DFT results

Q: What does PBEsol give for rhombohedral AgAu (#166)?
A: The ΔEf is -0.05 eV atom⁻¹.
In the lab, Ag0.5Au0.5 (alloy, Fm-3m) shows a formation enthalpy of -0.95 kcal/mol (solid solution).

Q: What does SevenNet-l3i5 (machine-learned potential) give for monoclinic ZrTa₃Si₈ (#8)?
A: The ΔEf is -0.47 eV atom⁻¹.

Q: What does PET-OMat-S+D3(BJ) (machine-learned potential) give for monoclinic ScInAlN₃ (#12)?
A: The ΔEf is -1.04 eV atom⁻¹.

Task: estimate the r2SCAN result for monoclinic Zn₂TeS (#8).
Answer: ΔEf -0.73 eV atom⁻¹

Task: estimate the PBE result for trigonal Ti₃Cr₂Mn₇ (#164).
Answer: ΔEf -0.02 eV atom⁻¹

Task: estimate the LDA result for GdLaO3 (P3m1).
Answer: ΔEf -3.82 eV atom⁻¹

Task: estimate the LDA result for tetragonal SnZnO₂ (#99) (remark: doubtful: it includes the strain energy of another functional's geometry).
Answer: ΔEf -1.33 eV atom⁻¹

Q: What does SevenNet-0 (machine-learned potential) give for orthorhombic Al₄PAs₃ (#38)?
A: The ΔEf is -0.53 eV atom⁻¹.

Task: estimate the PBE result for CoAg4 (P-1) (remark: doubtful: it includes the strain energy of another functional's geometry).
Answer: ΔEf 0.29 eV atom⁻¹

Task: estimate the PBE+D3(BJ) result for trigonal CdGa₂HfO₆ (#164).
Answer: ΔEf -2.15 eV atom⁻¹

Task: estimate the PBE result for rhombohedral In₄P₂AsSb (#160).
Answer: ΔEf -0.17 eV atom⁻¹

Task: estimate the PET-OMat-S (machine-learned potential) result for rhombohedral SnNiTe₂ (#166).
Answer: ΔEf -0.13 eV atom⁻¹

Task: estimate the PBE+D3(BJ) result for Cu2PF (P-4m2) (remark: doubtful: it relaxed to a cell whose proportions differ from the given one's by over 8%).
Answer: ΔEf -0.38 eV atom⁻¹

Task: estimate the optB88-vdW result for hexagonal GaAlBP₃ (#186) (remark: doubtful: it includes the strain energy of another functional's geometry).
Answer: ΔEf 0.08 eV atom⁻¹

Q: What does PBE give for orthorhombic Ta₃Ti₅Si₈ (#25)?
A: The ΔEf is -0.42 eV atom⁻¹.

Task: estimate the r2SCAN+rVV10 result for trigonal MgIn₂H₈ (#164) (remark: doubtful: it includes the strain energy of another functional's geometry).
Answer: ΔEf 0.09 eV atom⁻¹